According to DFT (r2SCAN), the neutral Si vacancy (site 4 of 6) in Si6Ge5Sn [P3m1, no. 156] (36-atom supercell) has an avg. 1NN radial relaxation around the defect (+ outward, − inward) of -0.543 angstrom and a largest displacement magnitude among host-lattice atoms of 2.033 angstrom.

According to DFT (PBE), SnZrSi2O8 [P1, no. 1] (remark: doubtful: the cell and its end members may not have kept one structure) has an enthalpy of mixing ΔH_mix from the P21 end members SnSiO4 and ZrSiO4 of 22.76 meV/atom.

At the DFT (PBEsol) level, N-site Ge in ordered Sc0.5In0.5N [R-3m, no. 166] (1 out of 14) (remark: doubtful) shows a net spin magnetisation per cell of 0.421 Bohr magnetons and a maximum local spin moment of 0.094 Bohr magnetons.

At the DFT (PBEsol) level, a (001)-oriented film of VB (roughly 9 Å in thickness, outermost V sites occupied by Ni) shows a workfunction of 5.42 eV.